First-principles data

At the GGA-PBEsol level, the band of the C-C stretch of CH bonded to two C and Ru (mixed with the bend of CH bonded to two C and Ru; the higher in wavenumber of 2 such; 2 modes per cell) at the reacting site before the step O-Ru(C5H5)* + HCOOH → O-Ru(O2CH)* + CpH (earlier: RuCp2 binds at O-H and loses Cp as CpH) on α-cristobalite SiO2(101) with 4.9 single silanols per nm² (1.6 nm² cell) (remark: not checked against measurements; rough, from few k-points) shows an IR intensity per cell summed over both in-plane directions of 2.1 km/mol.